Calculated properties

Crystal; Space group; Theory; Mean atomic volume [Å³/atom]
tetragonal BiAuO₂; P4mm; PBE+D3(BJ); 15.5